Q: What does DFT-PBE give for HfVS4 (space group P2/m)?
A: The density of states N(E) averaged over approximately EF ± 0.2 eV is 0.463 states/eV per atom, the spin polarization P close to the Fermi level is 85.30 % and the maximum local spin moment is 0.988 Bohr magnetons.

Task: estimate the HSE06@PBE result for a (001) film of CsI (about 12 Å thick).
Answer: valence band maximum below the vacuum level 6.09 eV

Q: What does DFT-PBEsol give for Al2GaP2As (space group P3m1)?
A: The mean atomic volume is 21.2 Å³/atom.

Task: estimate the SevenNet-0 (machine-learned potential) result for Cd3ZnTeSe3 (space group R3m).
Answer: polycrystalline transverse sound velocity 1.599 km/s and Debye temperature from elastic constants 172.9 K

Task: estimate the DFT-PBE result for TiNbCoRu (space group Imma) (remark: doubtful: it includes the strain energy of another functional's geometry).
Answer: enthalpy of mixing ΔH_mix from the P4/mmm end members TiNbRu2 and TiNbCo2 -1.008 meV/atom

Task: estimate the DFT-PBE result for CoFe7N2 (space group P4/mmm).
Answer: lattice parameter along the a axis 3.773 Å, unit-cell parameter c 7.558 Å, density 7.373 g/cm³, average nearest-neighbor distance 2.041 Å and average nearest-neighbor distance around Co (CN = 12) 2.650 Å

Q: What does DFT-PBE give for the CoPtAuCu (110) surface (space group Pmm2) (4.4 Å slab)?
A: The magnetic moment per atom is 0.60 μB/atom.

Task: estimate the HSE06@PBE result for the IrSbTe (100) surface (space group Pca21) (9.6 Å slab) (remark: doubtful: the step to a band edge, which was taken from another method's bands, may not hold here).
Answer: valence band maximum below the vacuum level 5.08 eV

Q: What does PBE+D3(BJ) give for a sheet of InGaSe2 (space group Pm) (1 layer)?
A: The valence band maximum below the vacuum level is 5.92 eV.

Task: estimate the MACE-MPA-0 (machine-learned potential) result for the point defect Ag_Bi in half-Heusler yttrium platinum bismuthide (1 of 8 replaced).
Answer: substitution energy E_sub 1.58 eV

Task: estimate the DFT-PBE result for HfSn3O8 (space group C2/m).
Answer: computed largest energy gap near the Fermi level 1.698 eV and computed energy gap between occupied and unoccupied states 1.698 eV

Q: What does MS2 give for Lu4Al3GaO12 (space group R3) (remark: doubtful: it includes the strain energy of another functional's geometry)?
A: The enthalpy of mixing ΔH_mix from the R32 end members LuAlO3 and LuGaO3 is -0.641 meV/atom.

Task: estimate the PBE+D3(BJ) result for a sheet of HfSSe (space group P2/m) (1 layer).
Answer: average nearest-neighbor distance 2.583 Å, vertical distance between the top and bottom atoms 3.249 Å, lattice parameter along the a axis 3.670 Å and b 6.343 Å

Q: What does DFT-PBEsol give for the (11-20) surface of InAl3N4 (space group P3m1) (8.0 Å film)?
A: The specific surface energy is 1.81 J/m^2.

Q: What does HSE03 give for Sb substituting for Se in a sheet of GeSe (under -1% of biaxial strain in its plane, 1 in 16) (remark: doubtful)?
A: The electron affinity (EA) is 4.50 eV.

Task: estimate the PBE+D3(BJ) result for the (100) surface of Ga6P3Sb2As (space group C2) (18.4 Å film).
Answer: electron affinity (EA) 3.90 eV